Q: What does r²SCAN give for a freestanding (111) thin film (t = 3.01 nm) of RhAl (Pm-3m) (thickness 35 atomic layers, two Al-terminated surfaces, T = 300 K, I ∥ [10-1]) (remark: not checked against measurements)?
A: The ballistic conductance divided by width (G_b/W) is 14.1 G₀/nm, the ballistic Landauer conductance per cross-sectional area G/A is 0.364 ×10¹⁵ S/m², the area-normalized ballistic conductance relative to bulk is 0.885 and the σ/σ_bulk (same constant τ) is 0.675.